| Compound | Case | Theory | Remark | Result |
|---|---|---|---|---|
| phosphosilicate glass with one P to eight Si (modelled as Si32P4O74) | reaction P=O + HCl → P(Cl)-OH of one molecule with one P=O bond, at one 1.45 Å bond picked for a low transition state and for a low product, with the attacked P bonded to 4 O, and the double bond's O to 1 P | transition-state theory on r2SCAN+rVV10 | not checked against measurements; the glass is a bond-switching model; rough, as the saddle's unstable mode wasn't resolved; a higher saddle may lie on the way; no tunnelling or back reaction | log₁₀ A (pre-exponential factor A in s⁻¹, with zero-point correction, 900 °C) 12.6 |
| amorphous InGaZnO4 | reaction Ga-O + NH3 → Ga-NH2 + H-O of one molecule with one Ga-O bond, at one 1.84 Å bond picked as typical, with the attacked Ga bonded to 4 O, and the leaving O to 2 Ga and 1 Zn at angles of 118° and 122° to the bond | transition-state theory on r2SCAN+rVV10 | not checked against measurements; a learned potential made the glass; other bonds change too; includes the molecule's move from another atom, where it may react more easily; rough, as the saddle's unstable mode wasn't resolved; the attacked bond doesn't fully break; no tunnelling or back reaction | log₁₀ A (pre-exponential factor A in s⁻¹, with zero-point correction, 25 °C) 14.6; log₁₀ A (pre-exponential factor A in s⁻¹, with zero-point correction, 400 °C) 13.9; log₁₀ A (pre-exponential factor A in s⁻¹, with zero-point correction, 900 °C) 13.7 |
| BPSG with an atomic ratio B:P:Si = 3:2:14 (modeled as Si28B6P4O75) | reaction Si-O + H2S → Si-SH + H-O of one molecule with one Si-O bond, breaking one 1.6 Å bond picked to give a low-energy product, where the target Si has 4 bonds to O and the outgoing O has 1 to B and 1 to Si, meeting at 140° | transition-state theory on r2SCAN+rVV10 | not checked against measurements; the glass is a bond-switching model; no tunnelling or back reaction | log₁₀ A (pre-exponential factor A in s⁻¹, with zero-point correction, 900 °C) 11.9 |
| organosilicate glass (SiCOH) with CH3/Si = 1/3 (Si30C10O55H30 model) | reaction Si-O + H2S → Si-SH + H-O of one molecule with one Si-O bond, at one 1.63 Å bond selected for a low product energy, attacked Si coordinated by 3 O and 1 C, leaving O by 2 Si, Si–O–Si angle 151° | transition-state theory on r2SCAN+rVV10 | not checked against measurements; the glass is a bond-switching model; no tunnelling or back reaction | log₁₀ A (pre-exponential factor A in s⁻¹, with zero-point correction, 900 °C) 12.5 |
| amorphous GeSe | reaction Ge-Ge + H2O → Ge-OH + H-Ge of one molecule with one Ge-Ge bond, at one 2.5 Å bond picked as typical, with the attacked Ge bonded to 2 Se and 2 Ge, and the leaving Ge to 2 Se and 2 Ge at angles of 92°, 99° and 144° to the bond | transition-state theory on r2SCAN+rVV10 | not checked against measurements; a learned potential made the glass; no tunnelling or back reaction | log₁₀ A (pre-exponential factor A in s⁻¹, with zero-point correction, 25 °C) 14.4; log10 of the rate constant in s⁻¹ from the pre-reaction complex at 400 °C -2.8; log₁₀ of the pseudo-first-order rate constant per bond in s⁻¹, in equilibrium with gas at 1 bar and 400 °C -6.3; log₁₀ A (pre-exponential factor A in s⁻¹, with zero-point correction, 400 °C) 13.0; log10 of the rate constant in s⁻¹ from the pre-reaction complex at 900 °C 3.5; log₁₀ of the pseudo-first-order rate constant per bond in s⁻¹, in equilibrium with gas at 1 bar and 900 °C -1.3 |
| amorphous GeSe2 | reaction Ge-Se + H2O → Ge-OH + H-Se of one molecule with one Ge-Se bond, at one 2.4 Å bond picked for a low product, with the attacked Ge bonded to 4 Se, and the leaving Se to 1 Se and 1 Ge at an angle of 108° to the bond | transition-state theory on r2SCAN+rVV10 | not checked against measurements; a learned potential made the glass; a higher saddle may lie on the way; no tunnelling or back reaction | log₁₀ A (pre-exponential factor A in s⁻¹, with zero-point correction, 900 °C) 11.8 |
| amorphous SiOCN with 11% H (modelled as Si40O40N18C10H14) | reaction Si-O + H2S → Si-SH + H-O of one molecule with one Si-O bond, at one 1.61 Å bond picked as typical, with the attacked Si bonded to 2 O, 1 N and 1 C, and the leaving O to 2 Si at an angle of 152° to the bond | transition-state theory on r2SCAN+rVV10 | not checked against measurements; the glass is a bond-switching model; the attacked bond doesn't fully break; no tunnelling or back reaction | log₁₀ A (pre-exponential factor A in s⁻¹, with zero-point correction, 25 °C) 12.2; log10 of the rate constant in s⁻¹ from the pre-reaction complex at 400 °C -2.2; log₁₀ of the pseudo-first-order rate constant per bond in s⁻¹, in equilibrium with gas at 1 bar and 400 °C -14.2; log₁₀ A (pre-exponential factor A in s⁻¹, with zero-point correction, 400 °C) 12.4; log10 of the rate constant in s⁻¹ from the pre-reaction complex at 900 °C 4.1; log₁₀ of the pseudo-first-order rate constant per bond in s⁻¹, in equilibrium with gas at 1 bar and 900 °C -6.0 |
| Si52N56H16 model of Si-rich a-SiN:H with 13% hydrogen content | reaction Si-Si + H2 → Si-H + H-Si of one molecule with one Si-Si bond, single representative site, bond length 2.37 Å, nearest neighbors 1 H, 2 N and 1 Si for the attacked Si and 2 N and 2 Si for the leaving Si, whose other bonds lie at 105°, 115° and 124° to the breaking bond | transition-state theory on r2SCAN+rVV10 | not checked against measurements; the glass is a bond-switching model; other bonds change too; the highest of 2 saddles; rough, as the saddle's unstable mode wasn't resolved; a higher saddle may lie on the way; no tunnelling or back reaction | log₁₀ A (pre-exponential factor A in s⁻¹, with zero-point correction, 900 °C) 13.1 |